TaNi (P4/nmm) was studied in HISS, where its elastic Debye temperature equals 380.3 K.
tetragonal AuRu (No. 129) was studied in DFT-PBEsol, where its elastic Debye temperature equals 298.2 K.
Within DFT-PBEsol, cubic NiZnScY (No. 216) is found to have an elastic Debye temperature of 251.4 K.
Within DFT-PBEsol, orthorhombic TaNb2VC4 (No. 47) is found to have an elastic Debye temperature of 733.8 K.
Within DFT-PBEsol, tetragonal SnAlAuS4 (No. 82) is found to have an elastic Debye temperature of 205.1 K.
Within PET-MAD-S 1.6 (machine-learned potential), tetragonal AgKRb4Te2H2 (No. 139) is found to have an elastic Debye temperature of 159.8 K.
Within DFT-PBEsol, TlZnRhI6 (P312) is found to have an elastic Debye temperature of 119.6 K.
TiCoAl2 (P4/mmm) was studied in DFT-PBEsol, where its elastic Debye temperature equals 593.4 K.
Within N12, tetragonal Ac2MgO4 (No. 139) is found to have an elastic Debye temperature of 408.6 K.
Within DFT-PBEsol, NaAg2Cl3 (I4/mmm) is found to have an elastic Debye temperature of 192.2 K.
Within DFT-PBEsol, LaVO4 (Pban) is found to have an elastic Debye temperature of 446.9 K.
Within DFT-PBEsol, orthorhombic Li4SrBa (No. 71) is found to have an elastic Debye temperature of 187.8 K.